Computed values

Q: What does r2SCAN give for FeMnNbSn (F-43m)?
A: The ⟨q_Bader⟩(Nb) is 0.61 e, the ⟨q_Bader⟩(Mn) is -0.04 e, the ⟨q_Bader⟩(Fe) is -0.23 e and the ⟨q_Bader⟩(Sn) is -0.34 e.

Q: What does r2SCAN+rVV10 give for GeNa2NpTe4 (P2/m)?
A: The ⟨q_Bader⟩(Na) is 0.85 e, the ⟨q_Bader⟩(Np) is 1.69 e, the ⟨q_Bader⟩(Ge) is 0.54 e and the ⟨q_Bader⟩(Te) is -0.98 e.

Q: What does r2SCAN+rVV10 give for FeRbS2 (Immm)?
A: The ⟨q_Bader⟩(Rb) is 0.84 e, the ⟨q_Bader⟩(Fe) is 1.08 e and the ⟨q_Bader⟩(S) is -0.96 e.

Q: What does r2SCAN give for KNaO4 (P2/c)?
A: The ⟨q_Bader⟩(K) is 0.87 e, the ⟨q_Bader⟩(Na) is 0.91 e and the ⟨q_Bader⟩(O) is -0.44 e.

Q: What does r2SCAN give for Ti6MoFe5 (Cmmm)?
A: The ⟨q_Bader⟩(Ti) is 1.18 e, the ⟨q_Bader⟩(Mo) is -1.14 e and the ⟨q_Bader⟩(Fe) is -1.19 e.

Q: What does r2SCAN give for Ge3Mg4SnSr2 (P-4m2)?
A: The ⟨q_Bader⟩(Sr) is 1.37 e, the ⟨q_Bader⟩(Mg) is 1.49 e, the ⟨q_Bader⟩(Sn) is -1.50 e and the ⟨q_Bader⟩(Ge) is -2.40 e.

Q: What does r2SCAN give for Hf2Sc3Zn3 (Immm)?
A: The ⟨q_Bader⟩(Sc) is 1.42 e, the ⟨q_Bader⟩(Hf) is -0.05 e and the ⟨q_Bader⟩(Zn) is -1.38 e.

Q: What does r2SCAN give for Cs3H9Rh2 (P63/mmc)?
A: The ⟨q_Bader⟩(Cs) is 0.82 e, the ⟨q_Bader⟩(Rh) is 0.19 e and the ⟨q_Bader⟩(H) is -0.32 e.